Simulation summary

Q: What does r²SCAN give for YCrFeGe2 (space group #119)?
A: The density is 6.71 g/cm³, the energy above competing phases is 4 meV/atom, the cohesive energy is 4.45 eV/atom and the states at Fermi level is 0.44 per eV per atom.

Measurements on Ca3Al2P4 (C2/c) find a density of 2.474 g/cm³ (monoclinic, 200 K, calculated from X-ray cell).
Task: estimate the r²SCAN result for Ca3Al2P4 (space group C2/c).
Answer: density 2.47 g/cm³, energy above competing phases -35 meV/atom and cohesive energy 4.19 eV/atom

Task: estimate the r²SCAN result for GdBi2O4F (space group #119).
Answer: density 8.17 g/cm³, energy above competing phases 32 meV/atom and cohesive energy 4.91 eV/atom

Q: What does r²SCAN give for ordered RbGa0.5Al0.5H2 (space group #51)?
A: The density is 2.73 g/cm³, the energy above competing phases is 12 meV/atom and the cohesive energy is 2.43 eV/atom.

Task: estimate the r²SCAN result for PbPdF6 (space group #166).
Answer: density 6.63 g/cm³ and cohesive energy 3.46 eV/atom

Task: estimate the r²SCAN result for MoAl3 (space group #71).
Answer: density 4.91 g/cm³, energy above competing phases 44 meV/atom, cohesive energy 4.41 eV/atom and states at Fermi level 0.33 per eV per atom

Q: What does r²SCAN give for strontium hexafluorozirconate (SrZrF6) (space group #84)?
A: The density is 4.40 g/cm³, the energy above competing phases is 14 meV/atom and the cohesive energy is 5.74 eV/atom.

Q: What does r²SCAN give for barium indium tantalate (Ba2InTaO6) (space group #123)?
A: The density is 7.67 g/cm³ and the cohesive energy is 6.06 eV/atom.

Q: What does r²SCAN give for Mn2Co2N (space group #123)?
A: The density is 7.06 g/cm³, the cohesive energy is 4.30 eV/atom and the states at Fermi level is 0.493 per eV per atom.

Task: estimate the r²SCAN result for barium aluminum tantalate (Ba2AlTaO6) (space group #225).
Answer: density 7.58 g/cm³, energy above competing phases 0 meV/atom and cohesive energy 6.57 eV/atom

As measured, RbCoO2 (orthorhombic, Pbca) has a density of 4.46 g/cm³ (powder, directly measured, not X-ray density).
Q: What does r²SCAN+U give for RbCoO2 (space group Ima2)?
A: The density is 4.40 g/cm³.

Task: estimate the r²SCAN result for CsAgCl2 (space group #122).
Answer: density 4.11 g/cm³ and cohesive energy 2.97 eV/atom